DFT results

Crystal & Space group & Method & Remark & Bulk modulus [GPa] \\
\hline
Au$_{3}$In$_{3}$S$_{3}$Te$_{2}$Se & No. 8 & DFT-r2SCAN & doubtful: this method may have relaxed the cell to another structure than the given one & 35 \\